Simulation summary

Q: What does r2SCAN+rVV10 give for a 2D sheet of 2H-SnS<sub>2</sub> (5 layers)?
A: The hole effective mass (harmonic mean over directions) is 2.693 m0.

Q: What does r2SCAN+D3(BJ) give for Cs<sub>2</sub>PtIClBr<sub>2</sub> [Pm, monoclinic] (remark: doubtful)?
A: The hole effective mass (harmonic mean over directions) is 2.842 m0.

Q: What does GAM give for Ga<sub>5</sub>N<sub>2</sub>P<sub>2</sub>As [Imm2, orthorhombic] (remark: doubtful)?
A: The hole effective mass (harmonic mean over directions) is 0.259 m0.

Task: estimate the LDA result for a 2D sheet of Mo<sub>2</sub>S<sub>3</sub>Te [C2/m, monoclinic] (1 layer).
Answer: hole effective mass (harmonic mean over directions) 4.029 m0

Q: What does r2SCAN give for Ge<sub>2</sub>Sb<sub>4</sub>STe<sub>7</sub> [Pm, monoclinic]?
A: The hole effective mass (harmonic mean over directions) is 0.418 m0.

Q: What does LDA give for Tl2ZnF4 [I4/mmm]?
A: The hole effective mass (harmonic mean over directions) is 1.555 m0.

Q: What does EV93 give for a 2D sheet of Mg<sub>2</sub>VI<sub>6</sub> [C2/m, monoclinic] (1 layer) (remark: doubtful)?
A: The hole effective mass (harmonic mean over directions) is 3.962 m0.

Task: estimate the SCAN+rVV10 result for AlGaSe<sub>2</sub> [Cm, monoclinic] (remark: doubtful: the cell isn't fully relaxed).
Answer: hole effective mass (harmonic mean over directions) 0.386 m0 and mixing energy relative to GaSe and AlSe in the R-3m structure -20.45 meV/atom

Q: What does HSEsol give for YLuO<sub>3</sub> [R3c, rhombohedral] (remark: doubtful)?
A: The hole effective mass (harmonic mean over directions) is 1.803 m0.

Q: What does PBEsol give for KTaN2 [I-42d]?
A: The hole effective mass (harmonic mean over directions) is 0.947 m0, the arithmetic mean of the Voigt and Reuss shear moduli is 28.69 GPa, the Hill-averaged Young's modulus is 73.72 GPa, the C11 is 113.7 GPa and the C12 is 24.43 GPa.

Q: What does PBEsol+D3(BJ) give for Sr<sub>2</sub>ZnPAs [P2<sub>1</sub>/m, monoclinic]?
A: The hole effective mass (harmonic mean over directions) is 0.143 m0.

Q: What does PBEsol give for Ba3SrNi2H8 [Amm2] (remark: doubtful)?
A: The hole effective mass (harmonic mean over directions) is 1.196 m0.

In the lab, CdSiP2 (I-42d) shows a hole mass of 0.7 m_e (chalcopyrite).
Task: estimate the r2SCAN result for CdSiP2 [I-42d].
Answer: hole effective mass (harmonic mean over directions) 0.295 m0

Task: estimate the PBEsol result for Al<sub>2</sub>GeO<sub>5</sub> [Cmcm, orthorhombic].
Answer: hole effective mass (harmonic mean over directions) 2.239 m0

Q: What does HLE17 give for RbKMgSnTe4 [I222]?
A: The hole effective mass (harmonic mean over directions) is 0.884 m0.

Q: What does SCAN+rVV10 give for Ga<sub>2</sub>Al<sub>3</sub>PAs<sub>4</sub> [R3m, rhombohedral]?
A: The hole effective mass (harmonic mean over directions) is 0.219 m0.

Task: estimate the PBEsol result for NaGeF2Br [P21/m] (remark: doubtful: it relaxed to a cell whose proportions differ from the given one's by over 8%).
Answer: hole effective mass (harmonic mean over directions) 1.247 m0 and maximum zone-centre phonon frequency ω<sub>max</sub> of the modelled cell 451.9 cm⁻¹

Q: What does MS-B86bl give for CdGaAsS [R3m, rhombohedral]?
A: The hole effective mass (harmonic mean over directions) is 0.125 m0.

Q: What does r2SCAN give for BaAl<sub>2</sub>S<sub>2</sub>Se<sub>2</sub> [Cccm, orthorhombic]?
A: The hole effective mass (harmonic mean over directions) is 0.762 m0, the arithmetic mean of the Voigt and Reuss shear moduli is 19.59 GPa, the Hill-averaged Young's modulus is 49.20 GPa, the ν<sub>VRH</sub> is 0.256, the isotropic aggregate V<sub>P</sub> is 4.098 km/s and the isotropic aggregate V<sub>S</sub> is 2.346 km/s.

Task: estimate the r2SCAN result for Na2LaYTe3S [Pm].
Answer: hole effective mass (harmonic mean over directions) 0.503 m0 and mixing energy relative to Na<sub>2</sub>LaYS<sub>4</sub> and Na<sub>2</sub>LaYTe<sub>4</sub> in the P2/m structure 37.57 meV/atom

Task: estimate the PBEsol+D3 result for B<sub>7</sub>N<sub>4</sub>P<sub>3</sub> [Cm, monoclinic] (remark: doubtful).
Answer: hole effective mass (harmonic mean over directions) 0.514 m0

Experiment gives NaCrSe2 (R-3m) an ordered moment of 2.36 μB (for Cr, powder neutron diffraction).
Task: estimate the rMS-RPBEl result for NaCrSe<sub>2</sub> [R3m, rhombohedral].
Answer: hole effective mass (harmonic mean over directions) 1.143 m0 and maximum local spin moment 3.115 μB

Q: What does TM give for Sc<sub>4</sub>Se<sub>3</sub>STe<sub>2</sub> [Cm, monoclinic]?
A: The hole effective mass (harmonic mean over directions) is 0.474 m0.

Task: estimate the r2SCAN result for KNa<sub>2</sub>YBr<sub>5</sub>Cl [P1, triclinic] (remark: doubtful).
Answer: hole effective mass (harmonic mean over directions) 6.287 m0